Simulation summary

Formula  Method  Remark  ΦBn [eV]  ΦBp [eV]
Pm-3m SmRh(110) on top of F-43m BAs(110)  r²SCAN+rVV10 with HSE06 band edges  this method failed a lab check: a barrier's change between two metals on one substrate; 4f levels left out  0.93  0.82
Fm-3m TaC(100) on top of Pnma YScO3(001)  r²SCAN+rVV10 with HSE06 band edges  this method failed a lab check: a barrier's change between two metals on one substrate  2.57  3.73